crystal, case, theory, remark, ΔEB(O 1s) with respect to the pristine-film O average [eV]
a-InGaZnO₄ at a low density of 5.53 g/cm³, "O atom (of a hydroxyl; neighbours In at 2.20 Å (which has 4 O), In at 2.38 Å (6 O), In at 2.50 Å (5 O); H at 0.982 Å; 0.98 Å from the defect) at interstitial H (charge -1; as a hydroxyl; nearest metals Ga at 2.4 Å, In at 2.6 Å, In at 2.8 Å, Ga at 2.8 Å and In at 2.8 Å)", LAK ΔSCF on r2SCAN geometries, "a learned potential made the glass; the structure isn't a minimum in HSE06; metals trap two of the electrons, and in HSE06 such forms are almost never as stable as charge +1; includes a lasting rearrangement of the glass; without the cell's charged background, about 0.2 eV higher per unit of positive charge", 0.69